crystal & space group & case & theory & density of states within about 0.4 eV of the Fermi level [states/eV per atom] \\
\hline
WCu$_{4}$ & Pm, monoclinic & neutral V$_\text{Cu}$ center (next to 8 Cu and 2 W), periodic cell with 30 atoms & r2SCAN meta-GGA & 0.539 \\